Calculated properties

## InCu₂AgSe₄ [I-42m, #121], same cell size and shape as AgCd₂InSe₄
PBEsol results
lowest ω_opt(Γ) (< 0 if imaginary): 56.83 cm⁻¹

## AlSnSe [P4/nmm, #129]
MACE-MPA-0 (machine-learned potential) results
lowest ω_opt(Γ) (< 0 if imaginary): -60.15 cm⁻¹

## BeCdGe2P4 [I-4]
HSE06 results
lowest ω_opt(Γ) (< 0 if imaginary): 97.04 cm⁻¹

## KB₂AsO₆ [R-3, #148]
SevenNet-l3i5 (machine-learned potential) results
lowest ω_opt(Γ) (< 0 if imaginary): 116.6 cm⁻¹

## SnNi [P6₃/mmc, #194], +1.5% [0001] uniaxial strain, lateral dimensions fixed
PET-MAD-S 1.6 (machine-learned potential) results
lowest ω_opt(Γ) (< 0 if imaginary): 131.4 cm⁻¹

## CaBa₂Na₃P₂Sb [Amm2, #38]
PBEsol results
lowest ω_opt(Γ) (< 0 if imaginary): 61.47 cm⁻¹

## MoW₃C₂Si₂ [P3m1, #156]
PET-OMat-S (machine-learned potential) results
lowest ω_opt(Γ) (< 0 if imaginary): 66.92 cm⁻¹

## 3R-InCuO₂, +1.5% [11-20] uniaxial strain, lateral dimensions fixed
MACE-MPA-0 (machine-learned potential) results
lowest ω_opt(Γ) (< 0 if imaginary): 112.9 cm⁻¹